hydrogenated amorphous silicon (a-Si:H) containing 10% hydrogen (H₁₂Si₁₀₈ supercell), one HCl molecule, at one cell's lowest site, centred 2.78 Å from the nearest atom of the undisturbed glass, closest contact H to Si 2.07 Å | rev-vdW-DF2 on r2SCAN+rVV10 geometries (remark: not checked against measurements; a learned potential made the glass; for the intact gas, which may also react with the glass) | energy of solution from the gas phase (negative if energetically favourable) 0.23 eV
hexagonal TaN (P6̄m2), interstitial titanium | PBEsol on r2SCAN geometries (remark: not checked against measurements) | impurity formation energy of Ti with μ_Ti = E_bulk(Ti) 10.81 eV
amorphous SiC:H with a hydrogen content of 42 at.% (simulation cell Si₄₀C₄₄H₆₀), one Ne atom, at one cell's lowest site, centred 2.13 Å from the nearest atom of the undisturbed glass, closest contact Ne to H 2.15 Å | r2SCAN on r2SCAN+rVV10 geometries (remark: not checked against measurements; the glass is a bond-switching model) | energy of solution from the gas phase (negative if energetically favourable) 0.07 eV
orthorhombic TiSi₂ (Fddd), titanium-site iron | RPBE on r2SCAN geometries (remark: not checked against measurements) | solution energy of Fe relative to bulk Fe and bulk Ti 1.48 eV
amorphous AlN, one N2 molecule, at one cell's lowest site, centred 1.93 Å from the nearest atom of the undisturbed glass, closest contact N to Al 2.11 Å | r2SCAN+rVV10 (remark: not checked against measurements; a learned potential made the glass; bonds of the glass change; for the intact gas, which may also react with the glass; the gas is partly an ion, which semilocal DFT favours) | energy of solution from the gas phase (negative if energetically favourable) 1.77 eV | E_sol(with ZPE) − E_sol(without ZPE) 0.08 eV
Mo atom inserted into amorphous SiOCN containing 11% H, charge +3, Fermi level at mid-gap, mean over cells' lowest sites | PBEsol on r2SCAN geometries (remark: not checked against measurements; the glass is a bond-switching model; the glass settled further in some cells) | solution energy with bulk molybdenum as the reference state 8.27 eV | solution energy relative to a free Mo atom 1.16 eV
trigonal Ta₂N (P3̄1m), interstitial lithium | PBEsol on r2SCAN geometries (remark: not checked against measurements) | impurity formation energy of Li with μ_Li = E_bulk(Li) 4.08 eV
single interstitial Ru atom in a-La₂Si₂O₇, charge 0, mean over cells' lowest sites | r2SCAN (remark: not checked against measurements; a learned potential made the glass) | solution energy with bulk ruthenium as the reference state 3.36 eV | solution energy relative to a free Ru atom -2.91 eV